First-principles data

With HSE06, we obtain for Ag₂PbSSiTe₃ in Cm a ⟨d⟩ from the Pb site to its 7 NNs of 3.524 Å.